compound & space group & case & measured & theory & remark & result \\
\hline
KRbLi₂Cd₂O₄ & No. 8 & - & - & DFT (PBEsol) & doubtful & average high-frequency dielectric constant 4.183; polarization-averaged long-wavelength refractive index 2.045 \\
lonsdaleite (C) & - & - & C (diamond, Fd-3m): highest zone-centre phonon 1332 cm⁻¹ (single crystal, T2g, Raman) & PET-OMAD-S (machine-learned potential) & without LO-TO splitting & top zone-centre optical mode 1281 1/cm \\
Zr₄AuGe & No. 97 & - & - & DFT (PBEsol) & - & B0 128 GPa \\
HfWSi & Ima2 & - & - & OFR2 & - & density of electronic states g(E) within roughly 0.2 eV on either side of the Fermi level 0.508 states/eV per atom \\
ZrNiCuAl & No. 216 & - & - & WC & - & formation energy from the elements -0.53 eV per atom \\
W₂NiAl₃ & No. 166 & -3% uniaxial deformation along [0001] & - & EAM (force field) & doubtful: it relaxed to a cell whose proportions differ from the given one's by over 8% & E_strain 7.844 meV atom⁻¹; uniaxial stress σ (positive in tension) -5.444 GPa \\
TiGeO₄ & No. 119 & +2.4% biaxial strain parallel to (001), zero out-of-plane strain & - & rev-vdW-DF2 & doubtful & directional harmonic mean hole mass ⟨1/mh*⟩⁻¹ 2.476 m₀ \\
V₂CGe & No. 160 & - & V2CGe (P63/mmc): density 6.49 g/cm³ (theoretical density from lattice parameters) & DFT (r2SCAN) & - & length of lattice vector a 2.968 angstrom; cell length c 18.39 angstrom; mass density 6.625 g/cm^3; mean distance to the closest neighbouring atom 2.172 angstrom \\
Ca3Sn2PbTe6 & C2/m & - & - & PET-OMat-S (machine-learned potential) & - & B0 39 GPa \\
Rb2PtTe2 & Immm & - & - & optB86b-vdW & doubtful: it includes the strain energy of another functional's geometry & formation energy from the elements -0.82 eV per atom \\
B2 NiAl & No. 221 & +2% uniaxial deformation along [110], cell otherwise fixed & unstrained NiAl (CsCl structure, Pm-3m): band gap 0 eV (metallic, no gap) & DFT (LDA) & - & calculated energy band gap 0.00 eV \\
KAsF₄ & No. 5 & - & - & hybrid DFT (HSE06) & - & calculated Eg (direct) 6.465 eV \\
TaIrZn & No. 44 & lattice parameters set to TaIrAu values & - & DFT (r2SCAN) & without LO-TO splitting & top zone-centre optical mode 193 1/cm \\
IrCo₂AlGa₂ & No. 107 & - & - & DFT (r2SCAN) & - & density of electronic states g(E) within roughly 0.4 eV on either side of the Fermi level 0.327 states/eV per atom; spin polarization ratio near the Fermi energy 29.01 %; maximum zone-centre vibrational frequency of the computational cell 364.7 1/cm; maximum site-projected spin moment 0.592 μ_B; enthalpy of mixing ΔH_mix from the P4/mmm end members IrCo₂Al₃ and IrCo₂Ga₃ 6.581 meV atom⁻¹ \\
SrThCl₆ & No. 148 & - & - & hybrid DFT (HSE06) & - & calculated Eg (direct) 6.741 eV \\
HfZrVNi & P4mm & - & - & PET-OMat-S (machine-learned potential) & - & maximum zone-centre vibrational frequency of the computational cell 228.3 1/cm \\